Simulation summary

When the reaction HfCl4 → HfCl4* (between the inhibitors) at a full inhibitor layer of (dimethylamino)trimethylsilane (bound by SiMe3(NMe2) → SiC5H14N* + ½ H2; 2.0 per nm²) on bare (111) face of rhodium (0.99 nm² cell) is calculated with rev-vdW-DF2//r2SCAN+rVV10 (remark: not checked against measurements; its electronic state is in doubt; r2SCAN+rVV10's magnetism here may be an artefact; the inhibitors move aside, over an unknown barrier), the energy of the adsorbed products relative to the separated reactants is -1.46 eV.
When the reaction C4H11O3Si* + H2O → Si(nBu)(OH)3 + OH* at a full inhibitor layer of butyltrihydroxysilane (bound by Si(nBu)(OH)3 + OH* → SiC4H11O3* + H2O; 4.2 per nm²) on OH-terminated amorphous HfO<sub>2</sub> (6.7 OH nm⁻²) (1.19 nm² cell) is calculated with HSE06-D3(BJ)//r2SCAN+rVV10 (remark: r2SCAN+rVV10 missed its lab check on layers' densities and losses; one patch of a glass that a learned potential made; the reference surface relaxed to a lower form), the energy of the adsorbed products relative to the separated reactants is -0.02 eV, the ΔE<sub>r</sub> for non-interacting reactants going to non-interacting products is 1.28 eV and the desorption energy of the gaseous by-product is 1.30 eV.
When the reaction MoO2Cl2 → MoO2Cl* + Cl* on bare β-Mo2N(001) (1.44 nm² cell) is calculated with optB88-vdW//r2SCAN+rVV10 (remark: r2SCAN+rVV10 missed its lab check on barriers; its electronic state is in doubt; r2SCAN+rVV10's magnetism here may be an artefact; the slab has a lower form), the E<sub>a</sub> from the adsorbed state is 0.37 eV and the E<sub>TS</sub> relative to the separated reactants is -4.78 eV.
When the reaction MoCl5 → MoCl5* (between the inhibitors) at a full inhibitor layer of hexanethiol (bound by HexSH → C6H13S* + ½ H2; 5.9 per nm²), less one molecule per cell, on bare (110) face of molybdenum (1.54 nm² cell) is calculated with optB88-vdW//r2SCAN+rVV10 (remark: not checked against measurements; the inhibitors move aside, over an unknown barrier; the reference layer relaxed to a lower form; the top may be a constrained point on the way into the layer), the E<sub>TS</sub> relative to the separated reactants is -1.01 eV.
When the reaction [C5H7O2]* + Mo(cht)(CO)3 → [C5H7O2]Mo(cht)(CO)2* + CO (Mo(cht)(CO)3 = tricarbonyl(cycloheptatriene)molybdenum) at a full inhibitor layer of acetylacetone (enol) (bound by Hacac → C5H7O2* + ½ H2; 3.4 per nm²) on bare TiN(100) surface (1.78 nm² cell, gas at 10 Pa) is calculated with transition-state theory on r2SCAN+rVV10 (remark: not checked against measurements; from a constrained structure, not a true saddle; its electronic state is in doubt; with estimated vibrations), the log10 of the pre-exponential factor for the reaction from the adsorbed state in s⁻¹ at 250 °C is 10.8 and the log10 of the rate constant from the adsorbed state in s⁻¹ at 250 °C is -38.7.
When the reaction OH* + PhPO3H2 → C6H6O3P* + H2O (PhPO3H2 = phenylphosphonic acid) on methylated a-SiO<sub>2</sub> (SiOCH model) with 2.8 Si-CH<sub>3</sub> and 1.4 OH per nm² (1.45 nm² cell, gas at 10 Pa) is calculated with transition-state theory on HSE06-D3(BJ)//r2SCAN+rVV10 (remark: r2SCAN+rVV10 missed its lab check on sticking probabilities; a higher saddle may lie on the way; one patch of a glass that a learned potential made; the slab may have a lower form), the log10 of the net rate per site in s⁻¹ at 150 °C, ignoring competing reactions is -0.5, the log10 of the net rate per site in s⁻¹ at 250 °C, ignoring competing reactions is 1.0, the log10 of the net rate per site in s⁻¹ at 350 °C, ignoring competing reactions is 0.4 and the log10 of the net rate per site in s⁻¹ at 450 °C, ignoring competing reactions is 0.0.
When the reaction Ge-H* + AsH3 → Ge-AsH2* + H2 on H/Ge(100)-(2×1) at one H per dimer atom (1.28 nm² cell) is calculated with r2SCAN+rVV10 (remark: this method missed its lab check on barriers; a lower path may exist), the E<sub>a</sub> from the adsorbed state is 1.86 eV and the E<sub>TS</sub> relative to the separated reactants is 1.63 eV.
When the reaction C4H10O3P* → C4H9O3P + H* at a full inhibitor layer of butylphosphonic acid (bound by BuPO3H2 → PC4H10O3* + ½ H2; 4.8 per nm²) on bare (111) face of platinum (1.67 nm² cell) is calculated with r2SCAN+rVV10 (remark: the reference surface relaxed to a lower form), the q<sub>Bader</sub> of the reacting Pt atom at the transition state is 0.07 e and the q<sub>Bader</sub> of the reacting H atom at the transition state is 0.00 e.
When the reaction C6H9* + H2O → BuCCH + OH* at a full inhibitor layer of 1-hexyne (bound by BuCCH → C6H9* + ½ H2; 6.1 per nm²) on bare (111) face of copper (1.48 nm² cell, gas at 10 Pa) is calculated with transition-state theory on r2SCAN+rVV10 (remark: this method missed its lab check on layers' densities and losses), the base-10 logarithm of the reverse rate coefficient in s⁻¹ at 250 °C is 8.3 and the log10 of the fraction of impinging molecules that react at 250 °C is -11.6.
When the reaction Mo(CO)6 → Mo(CO)5* + CO at a full inhibitor layer of octylphosphonic acid (bound by OctPO3H2 + NH2* → PC8H18O3* + NH3; 4.3 per nm²) on non-crystalline Si<sub>3</sub>N<sub>4</sub> with 4.3 surface NH<sub>2</sub> and 4.3 surface NH per square nanometer (1.16 nm² cell, gas at 10 Pa) is calculated with transition-state theory on ωB97M-V//r2SCAN+rVV10 (remark: not checked against measurements; from a constrained structure, not a true saddle; its edge-sharing tetrahedra may be unusually reactive; one patch of a glass that a learned potential made; other bonds change too; the slab has a lower form; with estimated vibrations), the log10 of the rate constant from the adsorbed state in s⁻¹ at 250 °C is -67.4.
When the reaction Ru(EtCp)2 → C14H17Ru* + H* (by C-H scission; Ru(EtCp)2 = bis(ethylcyclopentadienyl)ruthenium) on cobalt (0001) with 100% of its fcc hollows filled by adsorbed H (0.84 nm² cell) is calculated with r2SCAN+rVV10 (remark: crowded by its periodic images), the q<sub>Bader</sub> of the reacting Co atom at the transition state is 0.36 e, the q<sub>Bader</sub> of the reacting C atom at the transition state is -0.24 e and the q<sub>Bader</sub> of the reacting H atom at the transition state is -0.02 e.
We ran transition-state theory on r2SCAN+rVV10 on pentakis(dimethylamido)tantalum adsorbed on a full inhibitor layer of butanethiol (bound by BuSH → C4H9S* + ½ H2; 6.1 per nm²), less one molecule per cell, on bare (110) face of tungsten (1.48 nm² cell, gas at 10 Pa) (remark: not checked against measurements; the reference layer relaxed to a lower form; with estimated vibrations) and found that its log10 of the equilibrium fractional coverage by the intact molecule at 250 °C, ignoring reactions is -10.2.
We ran transition-state theory on r2SCAN+rVV10 on the reaction Si-H* + MoCl5 → Si-Cl* + MoHCl4 at a full inhibitor layer of (dimethylamino)trimethylsilane (bound by SiMe3(NMe2) + H* → SiC3H9* + C2H7N; 3.4 per nm²) on Si(100)-2×1 fully covered by H–Si–Si–OH dimers with the same orientation along the row (1.18 nm² cell, gas at 10 Pa) (remark: not checked against measurements; from a constrained structure, not a true saddle; the final products' energy is unknown; with estimated vibrations) and found that its log10 of the net rate per site in s⁻¹ at 250 °C, ignoring competing reactions is -31.9, its log10 of the net rate per site in s⁻¹ at 400 °C, ignoring competing reactions is -24.8 and its log10 of the net rate per site in s⁻¹ at 550 °C, ignoring competing reactions is -20.3.
When the reaction O-H* + RuCp2 → O-Ru(C5H5)* + CpH (RuCp2 = bis(cyclopentadienyl)ruthenium) on 4H-SiC(0001) slab with every top-layer silicon atom terminated by one OH group (0.98 nm² cell, gas at 10 Pa) is calculated with transition-state theory on HSE06-D3(BJ)//r2SCAN+rVV10 (remark: not checked against measurements; on the hexagonally stacked one of this polytype's two terraces), the activation energy from the local Arrhenius slope for gaseous product desorption at 250 °C is 0.30 eV and the lg(k<sub>des</sub>/s⁻¹) for gaseous product desorption, T = 250 °C is 12.6.
We ran transition-state theory on rev-vdW-DF2//r2SCAN+rVV10 on the reaction O-H* + HfCpCl3 → O-Hf(C5H5)Cl2* + HCl (HfCpCl3 = trichloro(cyclopentadienyl)hafnium) on disordered RuO2 layer on Ru(0001), with 3.8 OH per nm² (a model of ruthenium's native oxide) (1.57 nm² cell, gas at 10 Pa) (remark: this method missed its lab check on sticking probabilities; a higher saddle may lie on the way; a structure isn't fully relaxed; includes a change of the surface's moments; its electronic state is in doubt; one patch of a glass that a learned potential made; other bonds change too; with estimated vibrations) and found that its log10 of the net rate per site in s⁻¹ at 150 °C, ignoring competing reactions is -1.8, its log10 of the net rate per site in s⁻¹ at 250 °C, ignoring competing reactions is 0.4, its log10 of the net rate per site in s⁻¹ at 350 °C, ignoring competing reactions is 0.1 and its log10 of the net rate per site in s⁻¹ at 450 °C, ignoring competing reactions is -0.1.
We ran transition-state theory on r2SCAN+rVV10 (no better than guessing on published processes) on the initial uptake of bis(2,4-dimethylpentadienyl)ruthenium with no inhibitor on Si(100)-(2×1), with one H on each dimer atom versus amorphous SiO2 with 4.1 OH per nm² (precursor at 10 Pa) (remark: this method missed its lab check on sticking probabilities; first steps on ideal surfaces, not a film's selectivity; one patch of a glass that a learned potential made; the slab has a lower form; this approach missed its lab check on selectivity; uptake on H-terminated Si may be too low; uptake on SiO2 is rough) and found that its uptake-rate ratio of hydrogen-passivated silicon to SiO<sub>2</sub> at 150 °C (log10 scale) is -4.1, its uptake-rate ratio of hydrogen-passivated silicon to SiO<sub>2</sub> at 250 °C (log10 scale) is -4.1 and its uptake-rate ratio of hydrogen-passivated silicon to SiO<sub>2</sub> at 350 °C (log10 scale) is -3.4.